formula  space group  case  functional  remark  photoluminescence linewidth at room temperature for recombination of a valence-band hole with the defect in charge state +1 [eV]
orthorhombic perovskite lanthanum gallate  -  missing oxygen atom (V(O)), 8d site (0.23, 0.54, 0.73)  r2SCAN with HSE06 band edges  further charges may be stable  0.61
La2Ti2O7  P21  O vacancy, site 2a at 0.4 0.76 0.06  DD-RSH-CAM  further charges may be stable  0.77